DFT results

Calculations on (2,4-dimethylpentadienyl)(ethylcyclopentadienyl)ruthenium adsorbed on β-Si3N4(0001) with surface group densities of 6.0 nm⁻² (OH) and 6.0 nm⁻² (NH) (1.50 nm² cell) with optB88-vdW//r2SCAN+rVV10 (remark: not checked against measurements; the slab has a lower form) yield a molecular ΔE_ads (negative for binding) of -1.14 eV. With r2SCAN+rVV10, we obtain for MoCl5 adsorbed on a full inhibitor layer of 1-hexyne (bound by BuCCH → C6H9* + ½ H2; 5.6 per nm²) on clean TiN(100) surface (1.78 nm² cell) (remark: not checked against measurements; it binds more strongly between the inhibitors; the adsorbed precursor is ionized, so this holds only at about one per cell) a molecular ΔE_ads (negative for binding) of -1.23 eV. With HSE06-D3(BJ)//r2SCAN+rVV10, we obtain for HfCl4 adsorbed on a full inhibitor layer of butanethiol (bound by BuSH + OH* → C4H9S* + H2O; 3.1 per nm²), less one molecule per cell, on amorphous Ta2O5 with 4.7 OH/nm² (1.27 nm² cell) (remark: not checked against measurements; includes a rearrangement of the surface; one patch of a glass that a learned potential made; the slab has a lower form) a molecular ΔE_ads (negative for binding) of -2.05 eV. With r2SCAN+rVV10, we obtain for bis(cyclopentadienyl)dimethylhafnium adsorbed on methylated amorphous SiO2 (a model of SiOCH), with 2.8 Si-CH3 and 1.4 OH per nm² (1.45 nm² cell) (remark: not checked against measurements; one patch of a glass that a learned potential made; the slab may have a lower form) a molecular ΔE_ads (negative for binding) of -0.75 eV. With optB88-vdW//r2SCAN+rVV10, we obtain for MoCl5 adsorbed on a full inhibitor layer of trimethoxy(propyl)silane (bound by Si(nPr)(OMe)3 → SiC6H15O3* + ½ H2; 1.8 per nm²) on clean Pt(111) (1.67 nm² cell) (remark: not checked against measurements; it binds more strongly between the inhibitors; the adsorbed precursor is ionized, so this holds only at about one per cell) a molecular ΔE_ads (negative for binding) of -1.35 eV. With rev-vdW-DF2//r2SCAN+rVV10, we obtain for trichloro(cyclopentadienyl)hafnium adsorbed on a full inhibitor layer of butanethiol (bound by BuSH → C4H9S* + ½ H2; 6.1 per nm²), less one molecule per cell, on clean Cu(111) (1.48 nm² cell) (remark: not checked against measurements) a molecular ΔE_ads (negative for binding) of -0.50 eV. With rev-vdW-DF2//r2SCAN+rVV10, we obtain for (cyclopentadienyl)tris(dimethylamido)hafnium adsorbed on a full inhibitor layer of isopropanol (bound by iPrOH → C3H7O* + ½ H2; 3.8 per nm²) on clean Ru(0001) (1.57 nm² cell) (remark: not checked against measurements) a molecular ΔE_ads (negative for binding) of -0.54 eV. With rev-vdW-DF2//r2SCAN+rVV10, we obtain for HfCl4 adsorbed on a full inhibitor layer of acetic acid (bound by AcOH → C2H3O* + O* + ½ H2; 3.9 per nm²) on bare Mo(110) (1.54 nm² cell) (remark: not checked against measurements) a molecular ΔE_ads (negative for binding) of -1.43 eV. With ωB97M-V//r2SCAN+rVV10, we obtain for HfI4 adsorbed on a full inhibitor layer of acetic acid (bound by AcOH + OH* → C2H3O2* + H2O; 6.7 per nm²) on amorphous HfO2 with 6.7 OH/nm² (1.19 nm² cell) (remark: not checked against measurements; one patch of a glass that a learned potential made) a molecular ΔE_ads (negative for binding) of -1.87 eV. Calculations on Mo(CO)6 adsorbed on a full inhibitor layer of ethanethiol (bound by EtSH + OH* → C2H5S* + H2O; 4.5 per nm²), less one molecule per cell, on amorphous Al2O3 with 7.2 OH/nm² (1.11 nm² cell) with HSE06-D3(BJ)//r2SCAN+rVV10 (remark: not checked against measurements; one patch of a glass that a learned potential made; the slab has a lower form) yield a molecular ΔE_ads (negative for binding) of -0.75 eV. With HSE06-D3(BJ)//r2SCAN+rVV10, we obtain for HfCl4 adsorbed on a full inhibitor layer of ethanol (bound by EtOH + OH* → C2H5O* + H2O; 4.5 per nm²) on hydroxylated monoclinic ZrO2(-111), with 4.5 bridging OH per nm² (1.33 nm² cell) (remark: not checked against measurements) a molecular ΔE_ads (negative for binding) of -0.61 eV. Calculations on tetrakis(dimethylamido)hafnium adsorbed on a full inhibitor layer of 3-hexyne (bound by hexyne + H* → C6H11*; 2.7 per nm²) on amorphous TiO2 with 4.1 OH/nm² (1.46 nm² cell) with r2SCAN+rVV10 (remark: not checked against measurements; one patch of a glass that a learned potential made) yield a molecular ΔE_ads (negative for binding) of -0.68 eV. Calculations on bis(cyclopentadienyl)dimethylhafnium adsorbed on a full inhibitor layer of butylphosphonic acid (bound by BuPO3H2 → PC4H10O3* + ½ H2; 5.4 per nm²), less one molecule per cell, on bare W(110) (1.48 nm² cell) with r2SCAN+rVV10 (remark: not checked against measurements; its electronic state is in doubt; the reference layer relaxed to a lower form) yield a molecular ΔE_ads (negative for binding) of -0.54 eV. Calculations on tricarbonyl(trimethylenemethane)ruthenium adsorbed on a full inhibitor layer of 3-hexyne (bound by hexyne → C6H9* + H*; 2.6 per nm²), less one molecule per cell, on clean C54-TiSi2(001) surface (1.57 nm² cell) with optB88-vdW//r2SCAN+rVV10 (remark: not checked against measurements; the slab has a lower form) yield a molecular ΔE_ads (negative for binding) of -1.12 eV. Calculations on HfCl4 adsorbed on a full inhibitor layer of butanethiol (bound by BuSH + OH* → C4H9S* + H2O; 5.2 per nm²) on amorphous InGaZnO4 with 6.9 OH/nm² (1.16 nm² cell) with HSE06-D3(BJ)//r2SCAN+rVV10 (remark: not checked against measurements; one patch of a glass that a learned potential made; the slab has a lower form) yield a molecular ΔE_ads (negative for binding) of -0.59 eV.